Calculated properties

compound  space group  system  theory  result
NbOS  #65  at 3 GPa  PBE  longest center-to-vertex distance in the O coordination polyhedron 2.094 angstrom; ΔV/V_0 -1.827 %
FeCoNi2B2  #42  -  PBEsol  density of electronic states g(E) within roughly 0.2 eV on either side of the Fermi level 0.955 states/eV per atom; spin polarization near E_F -35.45 %; max. atomic spin moment m_s 1.764 μ_B